Task: estimate the r2SCAN+rVV10 result for Pnnm PtGe2(010) on C2/m Al2O3(100).
Answer: shortest distance across 2.13 Å and interface dipole 1.51 eV

Q: What does r²SCAN give for C49-TiSi2?
A: The work of adhesion to Al(111) by r2SCAN is 1.92 J/m², the energy of the interface with Al(111) by r2SCAN is 0.66 J/m² and the wetting ratio with Al(111) by r2SCAN is 1.02.